Calculated properties

| compound | symmetry | method | remark | net magnetic moment [μB/atom] |
|---|---|---|---|---|
| Nb2OsAl3 | P63/mmc, No. 194 | r²SCAN | - | 0.0 |
| In4Sn3Ta3S20 | Pm, No. 6 | r²SCAN | the magnetic order is undecided | 0.0 |